crystal & space group & case & method & remark & result \\
\hline
Ge & - & nearest-neighbor B_Ge–V_Ge pair, μ_tot(q = -1) = 0 μB, μ_tot(q = -2) = 1 μB & DD-r²SCAN & the spin is unsure; the pair isn't bound at some charges; depends on the cell's size; such values missed their lab check & luminescence band width at 0 K for capture of an electron by the defect with charge -1 0.06 eV; full width at half maximum of the emission band at 0 K for hole capture at charge -2 0.04 eV \\
zinc-blende ZnS & F4̄3m, no. 216 & Ni_Zn center, μ_tot(q = 0) = 2 μB, μ_tot(q = -1) = 1 μB & HISS & such values missed their lab check & luminescence band width at 0 K for capture of an electron by the defect with charge 0 0.20 eV; full width at half maximum of the emission band at 0 K for hole capture at charge -1 0.21 eV \\
zinc-blende GaP & F-43m & vanadium (V, which isn't a vacancy) on Ga's site, net spin 2 μB at charge 0 and 3 μB at charge -1 & HSE06 hybrid DFT & such values missed their lab check & luminescence band width at 0 K for capture of an electron by the defect with charge 0 0.15 eV; full width at half maximum of the emission band at 0 K for hole capture at charge -1 0.16 eV \\
GaAs & - & nearest-neighbor O_As–V_As pair, μ_tot(q = 0) = 0 μB, μ_tot(q = -1) = 1 μB & HISS & one charge is never the lowest (negative U); the same atoms are lower as another defect; such values missed their lab check & full width at half maximum of the emission band at 0 K for hole capture at charge -1 0.18 eV \\
rhombohedral AlLaO₃ & - & Mn_Al center, μ_tot(q = +1) = 3 μB, μ_tot(q = 0) = 4 μB & DD-r²SCAN & such values missed their lab check & full width at half maximum of the emission band at 0 K for hole capture at charge 0 0.59 eV \\
h-BN & P63/mmc & N on B's site, net spin 0 μB at charge +2 and 1 μB at charge +1 & r2SCAN meta-GGA & one charge would lose its carrier to a band; such values missed their lab check & luminescence band width at 0 K for capture of an electron by the defect with charge +2 0.58 eV \\
m-HfO₂ & - & nearest-neighbor W_Hf–V_O pair, O site surrounded by 3 Hf atoms averaging 2.08 Å away, m_tot(q = 0) = 2 μB, m_tot(q = -1) = 3 μB, q = 0 not in its ground-state configuration & DD-r²SCAN & the host also self-traps holes; such values missed their lab check & full width at half maximum of the emission band at 0 K for hole capture at charge -1 0.54 eV \\
β-Ga₂O₃ & - & S_O center, at the O site with 3 Ga neighbors (average distance 1.91 Å), spin moment 1 μB in the +1 charge state and 0 μB in the 0 charge state & DD-r²SCAN & one charge is never the lowest (negative U); the host also self-traps holes; such values missed their lab check & full width at half maximum of the emission band at 0 K for hole capture at charge 0 0.47 eV \\
wurtzite GaN & P63mc & Cd on Ga's site next to Cd on Ga's site, net spin 3 μB at charge +1 and 2 μB at charge 0 & HISS & the spin is unsure; such values missed their lab check & luminescence band width at 0 K for capture of an electron by the defect with charge +1 0.40 eV \\
alpha-Al2O3 & R-3c & Ge on Al's site next to a vacancy of O, net spin 1 μB at charge 0 and 0 μB at charge -1 & r2SCAN meta-GGA & such values missed their lab check & full width at half maximum of the emission band at 0 K for hole capture at charge -1 0.68 eV \\
alpha-quartz SiO₂ & - & nearest-neighbor C_O–Kᵢ pair, total spin moment of 2 μB in the +1 charge state and 1 μB in the 0 charge state, with a metastable structure in the 0 charge state & r2SCAN meta-GGA & such values missed their lab check & full width at half maximum of the emission band at 0 K for hole capture at charge 0 0.62 eV \\
tetragonal GeO₂ & - & Ru_Ge center, μ_tot(q = +1) = 3 μB, μ_tot(q = 0) = 2 μB & DD-r²SCAN & such values missed their lab check & luminescence band width at 0 K for capture of an electron by the defect with charge +1 0.56 eV; full width at half maximum of the emission band at 0 K for hole capture at charge 0 0.55 eV \\
4H-SiC & - & nearest-neighbor As_Si–Cl_C pair, on the C h site and the Si h site, net spin polarization 0 μB in the 0 charge state and 1 μB in the -1 charge state & r2SCAN meta-GGA & a lower electronic state was found; depends on the cell's size; one charge would lose its carrier to a band; such values missed their lab check & full width at half maximum of the emission band at 0 K for hole capture at charge -1 0.37 eV \\
C & Fd-3m & Al on C's site next to a vacancy of C, net spin 2 μB at charge -1 and 1 μB at charge -2 & HSE06 hybrid DFT & such values missed their lab check & luminescence band width at 0 K for capture of an electron by the defect with charge -1 0.18 eV; full width at half maximum of the emission band at 0 K for hole capture at charge -2 0.18 eV \\
AlN & - & nearest-neighbor Zn_Al–V_N pair, μ_tot(q = -1) = 1 μB, μ_tot(q = -2) = 0 μB & HISS & such values missed their lab check & full width at half maximum of the emission band at 0 K for hole capture at charge -2 0.53 eV \\
cubic Y₂O₃ & - & Fe_Y center, Y site surrounded by 6 O atoms averaging 2.28 Å away, m_tot(q = -1) = 4 μB, m_tot(q = -2) = 3 μB, q = -1 not in its ground-state configuration & DD-r²SCAN & a lower electronic state was found; the host also self-traps holes; such values missed their lab check & full width at half maximum of the emission band at 0 K for hole capture at charge -2 0.53 eV \\